{"formula": "hexagonal La₂O₃", "sg": "P3̄m1", "case": "substitutional F impurity at the O site (F_O), charge +1, on the O site with 6 La at 2.73 Å, atom: O with 4 La at 2.31 to 2.46 Å, 5.1 Å from the defect", "xc": "r2SCAN", "ground-state q_Bader(O) [e]": -1.36, "change in O Bader charge relative to the perfect crystal [e]": 0.00}
{"formula": "amorphous SiO₂ with 4.1×10¹⁴ OH/cm²", "case": "(2,4-dimethylpentadienyl)(ethylcyclopentadienyl)ruthenium adsorbed on a full inhibitor layer of (dimethylamino)trimethylsilane (bound by SiMe3(NMe2) + H* → SiC3H9* + C2H7N; 2.8 per nm²), supercell area of 1.45 nm²", "xc": "transition-state theory on optB88-vdW//r²SCAN+rVV10", "remark": "not checked against measurements; one patch of a glass that a learned potential made; the slab has a lower form; with estimated vibrations", "log10 of the rate coefficient for molecular desorption in s⁻¹ at 150 °C": 10.8, "log10 of the rate coefficient for molecular desorption in s⁻¹ at 250 °C": 12.4}
{"formula": "gaseous InCl2(NH2)⁺", "case": "doublet, cation of: amidodichloroindium", "xc": "ωB97X-D3(BJ)", "zero-point energy E_ZP [eV]": 0.706, "lowest harmonic frequency [cm-1]": 87, "maximum harmonic vibrational wavenumber [cm-1]": 3538}
{"formula": "the Ta adatom on Si/Ta-terminated C40 TaSi2(11-20)", "case": "ideal cut, lowest-energy termination", "xc": "r2SCAN", "remark": "not checked against measurements; a lower path may exist; uses lower magnetic states in which it wasn't relaxed; this ideal face wouldn't be stable in equilibrium", "Vineyard hopping prefactor ν, [001] direction [THz]": 1.5, "magnitude of the imaginary frequency at the saddle point, along [001] [THz]": 4.2}
{"formula": "the reaction Si3H8* → SiH3SiHSiH3* + H* on Si-terminated NiSi2(111)", "xc": "rev-vdW-DF2", "remark": "this method missed its lab check", "forward activation barrier from the adsorbed reactant [eV]": 0.50, "transition-state level on the energy profile, with the gas-phase reactant as zero [eV]": -0.03}
{"formula": "pair of neutral Li and Ti atoms in vacuum", "case": "most stable electronic state found, plus sign indicates excess positive charge on the Ti side", "xc": "scalar-relativistic r²SCAN", "dipole moment with the atoms 0.3 Å apart [D]": 0.25, "dipole moment with the atoms 0.35 Å apart [D]": 0.25, "dipole moment with the atoms 0.4 Å apart [D]": 0.26, "dipole moment with the atoms 0.45 Å apart [D]": 0.26, "dipole moment with the atoms 0.5 Å apart [D]": 0.28, "dipole moment with the atoms 0.6 Å apart [D]": 2.84}
{"formula": "aqueous conversion of [MoF3(OH)(H2O)2] (distorted octahedral, triplet) to [MoF3(OH)(H2O)2] (octahedral, singlet)", "xc": "r²SCAN-D4/SMD//B3LYP-D4 with no outer waters", "remark": "not checked against measurements", "Gibbs energy change under standard-state conditions at 25 °C [kJ/mol]": 104.6}
{"formula": "SiH(NMe2)3 adsorbed on bare α-Al2O3(0001)", "case": "coverage 0.73 per nm², intact", "xc": "r²SCAN+rVV10", "distortion energy of the surface on adsorption [eV]": 1.00, "adsorbate distortion energy [eV]": 1.28, "adsorbate-slab interaction energy, excluding deformation energies [eV]": -4.75, "nonlocal dispersion contribution to the adsorption energy [eV]": -0.76}